First-principles data

## EtCOOH adsorbed on W(110), with half a layer of O in threefold hollows (2×1), coverage 0.88 per nm², intact
vdW-DF2 results
shortest bond from adsorbate O to surface W: 2.30 Å